DFT results

HfTiV10 intermetallic (C2/m) was studied in PET-OMAD-S (machine-learned potential) (remark: doubtful: the cell and its end members may not have kept one structure), where its E_mix (ref. TiV5 and HfV5, both Cmmm) equals 3.133 meV per atom.